Sr₂Pt₄Si₂As (space group I4̄m2); r²SCAN; resistivity times mean free path along worst axis: 70.1 ×10⁻¹⁶ Ω m²